Computed values

bare monoclinic-phase HfO2 (-111) substrate, surface Hf atom (bonded to 6 O, and to N of the adsorbate; 1.0 Å below the adsorbate-free surface's top heavy atom; one of 3 alike) beside the adsorbed product of the step Hf(NEtMe)4 → Hf(NEtMe)3* + NEtMe*, adsorbate coverage of 0.76 per nm²; r2SCAN ΔSCF on r2SCAN+rVV10 geometries (remark: its lab check passed, but had no case like this; the product may have lower forms; less sure for a transition metal in a compound); E_B(Hf 4f7/2) − E_B(substrate Hf 4f7/2): -0.02 eV; initial-state contribution to the substrate-referenced hafnium 4f7/2 binding-energy shift: 0.01 eV; Hf 4f7/2 final-state shift vs. the substrate line: -0.03 eV